| Crystal | Space group | Case | Functional | Remark | Result |
|---|---|---|---|---|---|
| Rh3NiGa2 | Cmmm | - | HISS | - | cell volume per atom 13 Å³/atom |
| Al5P2SbAs2 | C2 | - | GW (G0W0 from r²SCAN) | - | calculated energy band gap 2.1 eV |
| TiNH | F-43m | - | HSE06 | - | calculated minimum direct energy gap 1.415 eV |
| Ti3Cu4 | I4/mmm | +1% uniaxial strain along [001] | MACE-MPA-0 (machine-learned potential) | without LO-TO splitting | highest-frequency Γ mode without LO–TO splitting 283 cm^-1 |
| MnP-type NiSi | - | - | r2SCAN | - | density of states N(E) averaged over approximately E_F ± 0.4 eV 0.264 states/eV per atom |
| PbSe2 | Pa-3 | +2.4% biaxial strain in the (111) plane | LDA | - | strain energy 2.495 meV atom⁻¹; mean in-plane stress σ_∥ (positive = tensile) 0.589 GPa |
| Rh3Ag | Cmmm | - | LDA | - | density of states N(E) averaged over approximately E_F ± 0.2 eV 1.667 states/eV per atom; average band velocity magnitude at E_F 3.099 10⁵ m/s |
| Mg4ZnSe5 | R3m | at 6 GPa | r2SCAN | - | lowest zone-center optical phonon frequency (negative if imaginary) 28.41 cm^-1; ε_∞ (isotropic average) 4.653; n_∞ (orientational average) 2.157; optical anisotropy Δn (n_e − n_o) -0.028 |
| HfTa5N6 | P-6m2 | - | HISS | - | density of states N(E) averaged over approximately E_F ± 0.4 eV 0.127 states/eV per atom |
| LaNi2Si | R-3m | - | RPA@r²SCAN | - | formation energy per atom -0.6 eV atom⁻¹ |
| TiAl | Pmma | - | PBEsol | - | cell volume per atom 16 Å³/atom |
| TaMo5 | Cmmm | +1% biaxial strain in the (001) plane | r2SCAN | - | density of states N(E) averaged over approximately E_F ± 0.2 eV 0.482 states/eV per atom; strain energy 4.406 meV atom⁻¹; mean in-plane stress σ_∥ (positive = tensile) 4.149 GPa |
| Rh2Pd3 | I4/mmm | - | r2SCAN | - | cell volume per atom 14 Å³/atom |
| ZnCdSn2P3As | P1 | +2% biaxial strain in the (001) plane | r2SCAN | without LO-TO splitting | highest-frequency Γ mode without LO–TO splitting 336 cm^-1 |
| Li2NaTaS4 | P-42m | +1.5% biaxial strain in the (001) plane | GW (G0W0 from HSE06) | - | calculated energy band gap 6.0 eV |
| NiSnIn | Imma | - | HSE06 | doubtful: it includes the strain energy of another functional's geometry | formation energy per atom -0.1 eV atom⁻¹ |